{"formula": "Si-Ge bond breaking by H3PO4(aq) in SiGe modeled as a Si(GeH3)(OH)2-GeH3 cluster", "case": "explicit solvation by 3 further H2O, 1 mol dm⁻³ etchant, by an associative mechanism", "xc": "ωB97M-V/C-PCM//B3LYP-D4", "remark": "this method missed its lab check", "free-energy difference at 25 °C (first intermediate, an adduct, minus separated reactants) [kJ mol⁻¹]": 49.1}
{"formula": "(0001)-oriented beta-Si3N4 with surface concentrations of 6.0 NH2/nm2 and 6.0 NH/nm2", "case": "reaction N-Zr(C5H5)(NH2)(NMe2)* + NH3 → N-Zr(C5H5)(NH2)2* + HNMe2 (co-reactant's ligand exchange; following N-H* + ZrCp(NMe2)3 → N-Zr(C5H5)(NMe2)2* + HNMe2 and then N-Zr(C5H5)(NMe2)2* + NH3 → N-Zr(C5H5)(NH2)(NMe2)* + HNMe2; the grafted Zr is bonded to one NH of the surface), lateral cell size 1.50 nm²", "xc": "RPBE//r²SCAN+rVV10", "remark": "not checked against measurements", "reactant adsorption energy (negative if bound) [eV]": 0.01, "E_rxn (non-interacting reactants to non-interacting products) [eV]": 0.05, "ΔE_rxn (separated reactants → separated products, best site found) [eV]": -0.15, "relative energy of the adsorbed product state before desorption (separated reactants = 0) [eV]": 1.04, "ΔE for desorption of the volatile product [eV]": -0.99}
{"formula": "reaction HF + Si(OH)3(PH2) → SiF(OH)3 + PH3 in aqueous solution", "case": "1 M in pure H2O, no dissociation, no explicit solvent waters", "xc": "ωB97M-V/SMD//B3LYP-D4", "remark": "checked against only a few measurements; the continuum hydrates HF too weakly", "change in Gibbs energy on reaction at 25 °C [kJ mol⁻¹]": -132.1, "electronic reaction energy ΔE [kJ mol⁻¹]": -124.1}
{"formula": "zinc-blende SiGe", "case": "H interstitial complexed with an O interstitial, atomically ordered alloy, net magnetization 1 μB/cell (q = 0), 0 μB/cell (q = -1)", "xc": "r2SCAN", "remark": "one charge is never the lowest (negative U); from an extrapolated curve; such values missed their lab check", "lattice relaxation energy in charge state 0, starting from the relaxed structure of charge state -1 [eV]": 0.26, "Huang–Rhys factor S for relaxation in charge state 0 from the geometry of charge state -1": 17}
{"formula": "Ga2O3 in the amorphous state", "case": "Ga atom (bonded to 5 O; 3.41 Å from the defect) at interstitial H (charge -1; as a hydroxyl; nearest metals Ga at 2.4 Å, Ga at 2.5 Å, Ga at 2.6 Å, Ga at 2.6 Å and Ga at 2.9 Å)", "xc": "LAK on r²SCAN geometries", "remark": "such values missed their lab check; a learned potential made the glass; metals trap two of the electrons; includes a lasting rearrangement of the glass; the sign means little, as η is near 1", "gallium-71 quadrupolar coupling C_Q [MHz]": -15.7}
{"formula": "adsorbed CH3CH2CCHCHCHCH on Co/Si-terminated CoSi2(110)", "xc": "rev-vdW-DF2", "remark": "this method missed its lab check", "ΔEf [CH4(g)/H2(g) reference] [eV]": 6.07}
{"formula": "COOH adsorbed on Ru(0001) precovered with 1.3 cod per nm²", "case": "1.59 nm² cell, cod: 1,5-cyclooctadiene", "xc": "RPBE//rev-vdW-DF2", "remark": "the same calculation in rev-vdW-DF2 missed its lab check on clean surfaces; the clean surface's cell may differ in width", "ΔE_ads relative to the clean surface (positive = weaker adsorption) [eV]": -0.06}
{"formula": "surface formed by adsorbing HBr on bare Cu2O(111) at an areal density of 4.8 nm⁻²", "case": "A = 1.24 nm² per surface cell", "xc": "r²SCAN+rVV10", "remark": "a rebuilt layer, which a real surface needn't reach", "mean net atomic charge (Bader) of added H with 1 O neighbors [e]": 0.62, "average H–O bond length of added H bonded to 1 O [Å]": 0.997}
{"formula": "amorphous In-Ga-Zn oxide (In:Ga:Zn = 1:1:2)", "case": "O atom (bonded to 1 In, 1 Ga and 2 Zn; 3.40 Å from the defect) at interstitial H (charge -1; as a hydroxyl; nearest metals Zn at 2.5 Å, Zn at 2.6 Å, Ga at 2.7 Å, In at 2.9 Å and Zn at 3.0 Å)", "xc": "r2SCAN", "remark": "not checked against measurements; a learned potential made the glass; metals trap two of the electrons, and in HSE06 such forms are almost never as stable as charge +1; includes a lasting rearrangement of the glass; without the cell's charged background, about 0.2 eV higher per unit of positive charge; with the core hole its sign may differ", "initial-state chemical shift of the O 1s binding energy from its mean in the defect-free film [eV]": -0.23, "change in the atom's initial-state O 1s binding energy on introducing the defect [eV]": 0.08}
{"formula": "CH3F adsorbed on Si/Ti-terminated C54-TiSi2(131) (axes a < b < c)", "xc": "r²SCAN+rVV10//rev-vdW-DF2", "remark": "the same calculation in rev-vdW-DF2 missed its lab check", "adsorption energy E_ads (negative = bound) [eV]": -0.92, "formation energy E_f with respect to gaseous CH4, HF and H2 [eV]": 0.28}
{"formula": "Mo", "sg": "#229", "case": "Cl_Mo-H_i pair, 108-atom host supercell, defects separated by 2.17 Å, no host atom adjacent to both, 3 molybdenum atoms next to the hydrogen", "xc": "RPBE on rescaled r²SCAN geometries", "remark": "not checked against measurements", "Eb (positive if bound) [eV]": 0.436}
{"formula": "distorted, bare (100) slab of cubic TaN", "case": "surface Ta atom (bonded to 5 N, and to Cl of the adsorbate; 0.6 Å below the adsorbate-free surface's top heavy atom) beside reacted SiCl2 (split into ClSi (on N and Ta) and Cl (on Ta)), at a coverage of 0.65/nm²", "xc": "RPBE ΔSCF on r²SCAN+rVV10 geometries", "remark": "its lab check passed, but had no case like this; the thin slab distorts; the surface is metastable, as it has a lower form; includes a rearrangement of the slab; the slab is probably too thin, so it may be 0.4 eV off; other products may be lower", "Ta 4f7/2 binding energy shift relative to the substrate peak [eV]": 0.23}
{"formula": "NbSi2", "sg": "P6222", "case": "P migration by the interstitial mechanism, on the way P takes a site of Si and pushes that atom out", "xc": "PBEsol on rescaled r²SCAN geometries", "remark": "not checked against measurements", "migration energy Em along [001] excluding zero-point energy [eV]": 0.66, "diffusion barrier along [001] with r2SCAN zero-point correction [eV]": 0.64}
{"formula": "gaseous Zr(NEtMe)3", "case": "name: tris(ethylmethylamido)zirconium", "xc": "binary-encounter-Bethe (BEB) theory on G0W0 levels//ωB97X-D3(BJ)", "remark": "not checked against measurements", "kiz (Maxwellian, Te = 2 eV) [m³/s]": 3.4e-15, "kiz (Maxwellian, Te = 3 eV) [m³/s]": 1.6e-14, "kiz (Maxwellian, Te = 5 eV) [m³/s]": 7.5e-14, "kiz (Maxwellian, Te = 10 eV) [m³/s]": 3.2e-13}
{"formula": "surface-hydroxylated m-ZrO2(001) (7.5 OH_br/nm²)", "case": "Zr atom (in C9H24N3Zr; bonded to 3 N, and to 3 O of the surface) of the adsorbed product of the step O-H* + Zr(NEtMe)4 → O-Zr(NEtMe)3* + HNEtMe, at a coverage of 0.93/nm²", "xc": "PBEsol ΔSCF on r²SCAN+rVV10 geometries", "remark": "not checked against measurements; the product may have lower forms; less sure for a transition metal in a compound", "core-level Zr 3d5/2 binding-energy shift (relative to Zr bonded to 4 N in gaseous Zr(NEtMe)4) [eV]": 0.47}
{"formula": "the second intermediate in the aqueous cleavage of the Si-Si bond of SiH2(SiH3)-SiH3 (a cluster model of silicon) by F⁻", "case": "2 further explicit waters, etchant at 1 mol/L, associative path; at this point: with the bond broken and a new group on the center", "xc": "B3LYP-D4/C-PCM", "Si–Si(leaving group) distance [Å]": 4.190, "new Si–F bond length [Å]": 1.673, "bond angle between the newly attached and departing groups [degrees]": 97}